{"formula": "a-Ga-Zn-O (cation ratio Ga:Zn = 5:1)", "case": "O atom (bonded to 2 Ga and 1 Zn at 1.84 to 2.08 Å), quenched, defect-free, sample ID 5", "xc": "DFT (r2SCAN)", "remark": "such values missed their lab check; a learned potential made the glass", "quadrupole coupling C_Q of ¹⁷O [MHz]": 5.53, "field-gradient asymmetry η": 0.46}